Computed values

## Cr$_4$IrRh$_3$ in I4/mmm, No. 139
HSE06 results
formation energy: 0.48 eV/atom

## MgYCu2 in Fm-3m
WC results
density of states within about 0.2 eV of the Fermi level: 0.790 states/eV per atom
mean Fermi velocity: 4.609 10⁵ m/s

## TaTiSi$_4$ in Amm2, No. 38
TM results
formation energy: -0.59 eV/atom

## Cd$_2$Mg$_2$SSe$_3$ in Amm2, No. 38
PBEsol results
mean electron effective mass: 0.15 m_e

## Ag$_2$Se in Cmcm, No. 63
r2SCAN results
remark: doubtful
lattice constant c: 7.519 Å

## Ni$_2$AuSn$_2$ in P3m1, No. 156, at 12 gigapascals
r2SCAN results
change in volume: -7.301 %

## ZnRhF$_6$ in R$\bar{3}$, No. 148, under biaxial strain of +0.8% in the (0001) plane
r2SCAN results
strain normal to the (0001) plane: -0.586 %

## YZn$_2$Si$_2$ in C2/m, No. 12, lattice fixed to that of YAl$_2$Si$_2$
LDA+SOC results
density of states within about 0.2 eV of the Fermi level: 0.310 states/eV per atom

## PtPd2Mg in P4/mmm
r2SCAN results
bulk modulus: 164 GPa

## Zn5S3Te2 in C2, +3% uniaxial strain along [010], other dimensions held
PET-OMat-S (machine-learned potential) results
lowest optical phonon at the zone centre (negative if imaginary): 69.42 cm⁻¹

## TaCu$_3$ in Pm$\bar{3}$m, No. 221, lattice fixed to that of VCu$_3$
r2SCAN results
remark: without LO-TO splitting
highest zone-center phonon frequency: 213 cm-1

## Ba$_3$In$_2$As$_3$P in C2, No. 5
r2SCAN results
remark: doubtful
mean electronic relative permittivity: 9.100
long-wavelength refractive index (mean over directions): 3.017

## CaLi$_4$P$_2$ in R$\bar{3}$m, No. 166
MACE-MPA-0 (machine-learned potential) results
volume: 16.7 Å³/atom

## SrBi$_2$S$_6$ in P$\bar{3}$1m, No. 162, +2% strain along the [1$\bar{1}$00] axis, no transverse cell relaxation
HSE06 results
computed band gap: 0.67 eV

## LiCd$_2$AlSe$_4$ in I$\bar{4}$, No. 82
HLE16 results
hole mass (harmonic mean over directions): 0.723 m_e

## HfTi$_2$SiC$_4$ in P3m1, No. 156, under biaxial strain of +0.8% in the (0001) plane
r2SCAN results
energy relative to the unstrained cell: 1.343 meV/atom
mean in-plane stress, positive in tension: 2.050 GPa